Crystal  Symmetry  Case  Theory  Remark  Result
3L MoS2 (AbA/BcB/AbA)  -  stacking order: bottom → top, anions: uppercase, doping: symmetric dual gate, carrier temperature: 300 K, geometry: fixed  rev-vdW-DF2  not checked against measurements  proportion of carriers residing in layer 1 from the bottom for a total sheet hole density of 0.3×10¹³ cm⁻² 0.20; proportion of carriers residing in layer 2 from the bottom for a total sheet hole density of 0.3×10¹³ cm⁻² 0.61; proportion of carriers residing in layer 3 from the bottom for a total sheet hole density of 0.3×10¹³ cm⁻² 0.20; fraction of the added charge held by layer 1 from the bottom with the stack doped to 0.3×10¹³ electrons per cm² 0.31; fraction of the added charge held by layer 2 from the bottom with the stack doped to 0.3×10¹³ electrons per cm² 0.38; fraction of the added charge held by layer 3 from the bottom with the stack doped to 0.3×10¹³ electrons per cm² 0.31
NiSi  Pnma  cobalt interstitial (Co_{i})  PBEsol on r2SCAN geometries  not checked against measurements; it pushes an atom of Ni off its site  dissolution energy of Co, referenced to bulk Co 0.51 eV